Task: estimate the HSE06 result for Tc on Si's site in 4H-SiC (P63mc) (4H polytype, charge 0, spin 1/2, on the quasi-cubic site of Si, about C1 symmetry).
Answer: spin population summed over all C atoms 0.07 electrons, spin population summed over all Si atoms 0.11 electrons and spin population summed over all Tc atoms 0.83 electrons

Q: What does r2SCAN on HSE06 geometries give for a substitutional Mg atom next to a substitutional N atom in cubic diamond (C) (charge q = +1, electron spin 1, symmetry ≈ C_3v)?
A: The spin population summed over all C atoms is 1.88 electrons, the spin population summed over all Mg atoms is 0.12 electrons and the spin population summed over all N atoms is 0.00 electrons.